amorphous InGaZnO4, In atom (bonded to 5 O; 2.76 Å from the defect) at interstitial H (charge +1; as a hydroxyl; nearest metals Zn at 2.3 Å, Zn at 2.5 Å, In at 2.5 Å, In at 2.6 Å and In at 2.8 Å)
functional: r2SCAN meta-GGA
remark: such values missed their lab check, which had only other elements; a learned potential made the glass; the sign means little, as η is near 1
QCC C_Q for In-115: 239 MHz
asymmetry parameter of the nuclear quadrupole interaction: 0.90